Simulation summary

We ran r2SCAN on the (10-1) surface of Ag2CO3 (P21/m) (ending in 2 O over C, from the bulk band edges) and found that its ionisation energy is 5.16 eV.
We ran r2SCAN+rVV10 on a (001)-oriented surface of CuInSe4Sn (I-4, tetragonal) (top layer Sn, then 2 Se, from the bulk band edges) and found that its ionisation energy is 4.68 eV.
When the (001) surface of CoAl4B2O10 (P21/c) (ending in O over O and Al, from the bulk band edges) is calculated with r2SCAN+U, the ionisation energy is 7.72 eV.
We ran HSE06 on a (010)-oriented surface of AlBiO6Sr3 (P21/c, monoclinic) (top layer O, then SrBi, from the bulk band edges) and found that its ionisation energy is 3.75 eV.
We ran r2SCAN on a (010)-oriented surface of EuFMoO4 (P21/c, monoclinic) (top layer O, then O, from the bulk band edges) and found that its ionisation energy is 8.88 eV.
When a (010)-oriented surface of In2Te3 (Imm2, orthorhombic) (top layer half a plane of Te, then Te and In, from the bulk band edges) is calculated with r2SCAN+rVV10, the ionisation energy is 5.21 eV.
We ran r2SCAN on a (311)-oriented surface of Cl4SSm2 (C2/c, monoclinic) (top layer 2 Cl, then SCl, from the bulk band edges) (remark: 4f levels left out) and found that its ionisation energy is 7.48 eV.
We ran HSE06 on a (10-1)-oriented surface of Ga2O4Sr (P21/c, monoclinic) (top layer half a plane of Sr, then 2 O, from the bulk band edges) and found that its ionisation energy is 6.08 eV.